Crystal	Method	Interface separation energy [J m⁻²]	Effective work of adhesion min(W$_{sep}$, 2γ_metal) [J m⁻²]	θ$_{c}$ [degrees]	Interface spacing [angstrom]
TiN(001)–RhSi(110) (FeSi type) interface	r2SCAN+rVV10	1.71	1.71	92	1.87